DFT results

Formula, Symmetry, System, Theory, Remark, Stored defect energy after relaxation [eV]
indium gallium zinc oxide, -, "O recoil, layered, Ga/Zn-ordered structure, axes b < a < c, bonded to 1 Ga and 3 In, 182-atom cell at 0 K, kicked along [1 -0.25 -0.31], 65° from pointing at a bonded neighbour, on a line that passes 0.7 Å from the O atom 4.5 Å ahead, one trajectory after a recoil of 13.1 eV", RPBE on r²SCAN geometries, not checked against measurements; may depend on the k-points and the cell's size, 5.88
antimony tritelluride, -, "Te recoil, tetradymite structure, bonded to 6 Sb, 140-atom cell at 0 K, at r2SCAN+rVV10's lattice, kicked along [0.66 -1 0.34 -0.02], 48° from pointing at a bonded neighbour, on a line that passes 0.9 Å from the Te atom 4.2 Å ahead, one trajectory after a recoil of 15.7 eV", r²SCAN, not checked against measurements, 3.51
GaN, P63mc, "recoiling Ga atom, wurtzite structure, bonded to 4 N, 192-atom cell at 0 K, kicked along [-0.7 1 -0.3 0.12], 50° from pointing at a bonded neighbour, on a line that passes 0.8 Å from the Ga atom 3.1 Å ahead, one trajectory after a recoil of 35.7 eV", PBEsol on r²SCAN geometries, not checked against measurements, 11.12